Computed values

We ran r2SCAN meta-GGA on Ba$_2$Cu$_2$In (C2/c) and found that its ε$_2$ at 0.5 eV excluding the intraband (Drude) term is 62, its ε$_2$ at 0.75 eV excluding the intraband (Drude) term is 43, its ε$_2$ at 1 eV excluding the intraband (Drude) term is 41, its ε$_2$ at 1.25 eV excluding the intraband (Drude) term is 35, its ε$_2$ at 1.5 eV excluding the intraband (Drude) term is 24 and its ε$_2$ at 2 eV excluding the intraband (Drude) term is 12.